Computed values

compound; system; theory; remark; harmonic wavenumber [cm-1]
H-passivated Si(001)-2×1; "band of the Si-H stretch of SiH bonded to Ge and two Si (one mode per cell) at the reacting site after the step H* + H* → H2(g) (with one atom from each of two neighbouring top atoms that aren't dimerised (SiH-H and GeH-H); each site atom also has an outer H), lateral cell size 2.4 nm²"; DFT-PBEsol; the product may have lower forms; 2097
SiO2 (amorphous, surface OH: 4.1 nm⁻²); "band of the bend of CH bonded to two C (mixed with the C-C stretch of CH bonded to two C; the highest in wavenumber of 6 such; one mode per cell) at the reacting site after the step O-H* + SiPh(OMe)3 → O-SiPh(OMe)2* + MeOH, lateral cell size 1.5 nm²"; rev-vdW-DF2; "such values missed their lab check in r2SCAN+rVV10; one small patch, and a learned potential made the glass; the product may have lower forms"; 1472